DFT results

Q: What does r2SCAN-D4//ωB97X-D3(BJ) give for RhO⁺ formation from gas-phase RhO2 (e⁻ + RhO2 → RhO⁺ + O + 2e⁻) (remark: not checked against measurements)?
A: The thermochemical threshold at 0 K is 13.46 eV.

Q: What does ωB97M-V//ωB97X-D3(BJ) give for gaseous RhClF5 (remark: the doublet is spin-contaminated, so the true gap may be twice this)?
A: The energy of the doublet relative to the quartet is 2.3 kJ/mol.

Task: estimate the LC-ωPBE-D3(BJ)/SMD//B3LYP-D4 result for the aqueous reaction H2O + Ge(OH)3(GeH3) → GeH4 + Ge(OH)4 (undissociated molecules at 1 mol/L in pure water, no explicit solvent) (remark: checked against only a few measurements).
Answer: Gibbs free energy change for the reaction at 25 °C -8.6 kJ mol⁻¹

Task: estimate the binary-encounter-Bethe (BEB) theory on Hartree-Fock orbitals with an ωB97M-V threshold result for gaseous hmds (name: bis(trimethylsilyl)aminyl radical) (remark: not checked against measurements).
Answer: electron kinetic energy at the ionisation cross-section peak (E_peak) 73 eV